First-principles data

When Cr2GaN (R3m) is calculated with PET-OMat-S (machine-learned potential), the lowest zone-center optical phonon frequency (negative if imaginary) is 122.6 1/cm.
We ran HISS on the (001) face of Ti$_{3}$Zn$_{2}$O (titanium zinc oxide) (#213) (film 8.4 angstroms in thickness) and found that its calculated band-gap energy is 0.0 eV.
When Nb3Rh7 (C2/m) is calculated with SevenNet-0 (machine-learned potential) (remark: without LO-TO splitting), the highest-frequency Γ mode without LO–TO splitting is 177 1/cm.
When a 2D sheet of Ca$_{2}$PbBr$_{6}$ (calcium lead bromide) (#12) (1L nanosheet) is calculated with LDA, the EA is 3.9 eV.
When YNbSi (yttrium niobium silicide) (#139) is calculated with BEEF-vdW, the calculated band-gap energy is 0.0 eV.
When As substituting for S (site 3 of 3) in Sn2S3Se (Cm) (5.56% As) is calculated with LDA (remark: doubtful: the moment doesn't fit the electron count, so bands are partly filled on this k-mesh), the total magnetic moment per cell is 0.555 μ_B and the maximum spin magnetic moment on a single atom is 0.217 μ_B.
When TaNb$_{2}$O$_{6}$ (tantalum niobium oxide) (#136) is calculated with r2SCAN, the atomic volume is 12 Å3/atom.
When tellurium incorporated on the sulfur sublattice (TeS) (site 1 of 3) in silver thioarsenate (#31) (1 in every 16 substituted) is calculated with sX-LDA, the calculated widest band gap in the vicinity of the Fermi level is 1.091 eV and the calculated occupied-unoccupied gap is 1.091 eV.
We ran PET-OMAD-S (machine-learned potential) on Ca2Zn2SiGe (P-6m2) and found that its single-crystal elastic constant C44 is 38.81 GPa, its Poisson's ratio (Voigt–Reuss–Hill average) is 0.187, its speed of sound (longitudinal, polycrystalline) is 5.160 km/s, its S-wave velocity of the polycrystalline material is 3.203 km/s and its θ$_{D}$ from elastic constants is 383.2 K.
We ran HISS on aluminum incorporated on the silicon sublattice (AlSi) in X1-gadolinium oxyorthosilicate (1 in every 4 substituted) and found that its calculated widest band gap in the vicinity of the Fermi level is 4.912 eV, its calculated occupied-unoccupied gap is 1.938 eV, its total magnetic moment per cell is 55 μ_B and its maximum spin magnetic moment on a single atom is 6.938 μ_B. In the lab, undoped Gd2SiO5 (monoclinic, P21/c) shows a band gap of 5.95 eV (single crystal).
We ran r2SCAN on In$_{2}$Ag$_{2}$TeSe$_{3}$ (#5) and found that its bulk modulus B$_{0}$ is 48 GPa.
When the (010) face of K$_{2}$PdS$_{2}$ (potassium palladium sulfide) (#36) (film 5.7 angstroms in thickness) is calculated with r2SCAN, the EA is 1.6 eV.
When intermetallic MgSc$_{2}$Pd$_{3}$ (#164) is calculated with WC, the electronic density of states near the Fermi level (within about 0.4 eV) is 0.586 states/eV per atom.
When ordered Nb$_{2}$Se$_{1.5}$S$_{1.5}$ (#6) is calculated with LDA (remark: doubtful: it includes the strain energy of another functional's geometry), the formation energy per atom is -1.1 eV/atom.
We ran HSE06 on TaRb$_{3}$Se$_{2}$Po$_{2}$(110) (#42) (film 21.2 angstroms in thickness) and found that its average distance from each atom to its closest neighbor is 2.867 Å, its film thickness t from the outermost nuclear positions is 20.31 Å and its shortest interatomic distance is 2.354 Å.
We ran optB88-vdW on RuIr6Ga (P4/mmm) and found that its electronic density of states near the Fermi level (within about 0.4 eV) is 0.703 states/eV per atom.
We ran PET-OMat-S (machine-learned potential) on Ni substituting for Ge in β-MoGe2 (I4/mmm) (1 in 18) and found that its substitution energy E$_{sub}$ is 1.1 eV.
We ran GLLB-SC on wurtzite CdSe (P63mc) and found that its calculated widest band gap in the vicinity of the Fermi level is 1.450 eV and its calculated occupied-unoccupied gap is 1.450 eV. In experiments on CdSe (P63mc), the band gap is 1.74 eV (hexagonal).
When a neutral nickel vacancy (VNi) (site 2 of 2) in Ni$_{3}$GeSe$_{4}$ (#121) (32-atom supercell) is calculated with HSE06, the electronic density of states near the Fermi level (within about 0.4 eV) is 0.587 states/eV per atom.
We ran r2SCAN on a (100) film of HfZrCoAs (about 10 Å thick (on the ordered crystal's own axes), with Bi for the outermost As) and found that its work function is 4.1 eV.
When the (001) surface of Au5Ag6Ga (Immm) (6.0 Å film) is calculated with HISS, the calculated band-gap energy is 0.0 eV.
We ran LAK on the (010) face of Mo$_{2}$RuTe$_{4}$ (molybdenum ruthenium telluride) (#2) (film 13.9 angstroms in thickness) and found that its ionization energy is 4.8 eV.
We ran GW (G0W0 from r2SCAN) on a neutral indium-on-aluminum antisite (InAl) in CaInAlS$_{4}$ (calcium indium aluminum sulfide) (#63) (28-atom supercell) and found that its calculated widest band gap in the vicinity of the Fermi level is 3.056 eV and its calculated occupied-unoccupied gap is 3.056 eV.
We ran HSE06 on intermetallic Ba$_{2}$CaMg$_{3}$ (#123) and found that its bulk modulus B$_{0}$ is 18 GPa.
When the (11-20) face of MoZnInF$_{6}$ (molybdenum zinc indium fluoride) (#149) (film 11.0 angstroms in thickness) is calculated with MACE-MPA-0 (machine-learned potential), the surface formation energy is 0.5 J/m^2.
We ran PBEsol on intermetallic CoNi$_{2}$(0001) (#164) (film 18.0 angstroms in thickness) and found that its electronic density of states near the Fermi level (within about 0.2 eV) is 1.235 states/eV per atom, its spin polarization near E$_{F}$ is -73.96 % and its maximum spin magnetic moment on a single atom is 1.756 μ_B.
We ran HSE06 on In$_{4}$RbKCs$_{2}$O$_{4}$ (#1) and found that its calculated band-gap energy is 1.3 eV.
We ran HSE06 on CsRhSe2 (R-3m) and found that its unit-cell parameter a is 3.894 Å, its lattice constant c is 23.07 Å, its mass density is 6.477 g/cm³, its average distance from each atom to its closest neighbor is 2.774 Å and its average bond length from Se to its 3 closest atoms is 2.534 Å.
We ran r2SCAN on a neutral tin vacancy (VSn) (site 2 of 2) in a sheet of BiSnSbTe$_{4}$ (28-atom supercell) and found that its work function is 5.2 eV.
We ran rMS-RPBEl on the (101) surface of TaAu (P4/mmm) (11.8 Å film) and found that its surface formation energy is 1.8 J/m^2.
We ran LDA on ordered Ga$_{0.5}$Al$_{0.5}$As(100) (#44) (film 5.6 angstroms in thickness) (remark: doubtful: it includes the strain energy of another functional's geometry) and found that its surface formation energy is 0.6 J/m^2.
When intermetallic CaAu$_{2}$In$_{2}$(100) (#139) (film 8.6 angstroms in thickness) is calculated with PET-OMat-S (machine-learned potential), the surface formation energy is 0.5 J/m^2.